Simulation summary

We ran HSE06 on the Ti3MoC4 (010) surface (space group C2/m, no. 12) (d_slab = 6.1 Å) and found that its N(E) within ~0.2 eV of EF is 0.334 states/eV per atom.

We ran LDA on the V4Cr5 (100) surface (space group I4/mmm, no. 139) (d_slab = 8.6 Å) and found that its N(E) within ~0.2 eV of EF is 1.222 states/eV per atom.

When AlB2-type HfB2 is calculated with LDA, the N(E) within ~0.2 eV of EF is 0.104 states/eV per atom.

We ran PBEsol on the FePd5Cu6 (001) surface (space group Immm, no. 71) (d_slab = 17.2 Å) and found that its N(E) within ~0.2 eV of EF is 0.651 states/eV per atom, its spin polarisation in the vicinity of the Fermi level is -39.56 % and its maximum spin magnetic moment on a single atom is 3.160 μB.

When the Ag7Cu2 (100) surface (space group P-1, no. 2) (d_slab = 19.2 Å) is calculated with PBEsol (remark: doubtful: a label or description may not fit the structure that was computed), the N(E) within ~0.2 eV of EF is 0.268 states/eV per atom.

We ran PBEsol on the TiCo8 (101) surface (space group I4/mmm, no. 139) (d_slab = 9.5 Å) (remark: doubtful) and found that its N(E) within ~0.2 eV of EF is 1.141 states/eV per atom, its spin polarisation in the vicinity of the Fermi level is -63.30 % and its maximum spin magnetic moment on a single atom is 1.748 μB.

We ran r2SCAN+SOC on Au2Ag3 (space group C2/m, no. 12) and found that its N(E) within ~0.2 eV of EF is 0.254 states/eV per atom.

When the Ti3AgS6 (11-20) surface (space group R-3, no. 148) (d_slab = 11.7 Å) is calculated with r2SCAN+D3(BJ)-ATM, the N(E) within ~0.2 eV of EF is 0.387 states/eV per atom.

We ran r²SCAN on the AuBi2Te (11-20) surface (space group R-3m, no. 166) (d_slab = 4.2 Å) and found that its N(E) within ~0.2 eV of EF is 0.404 states/eV per atom.

When the ordered SnAs0.8P0.2 (100) surface (space group I4/mmm, no. 139) (d_slab = 4.0 Å) is calculated with PBEsol (remark: doubtful), the N(E) within ~0.2 eV of EF is 0.440 states/eV per atom.

When the TaVSi (100) surface (space group P4/nmm, no. 129) (d_slab = 15.8 Å) is calculated with r2SCAN+SOC, the N(E) within ~0.2 eV of EF is 0.607 states/eV per atom.

When the Hf2Si (100) surface (space group I4/mcm, no. 140) (d_slab = 9.8 Å) is calculated with r²SCAN, the N(E) within ~0.2 eV of EF is 0.639 states/eV per atom.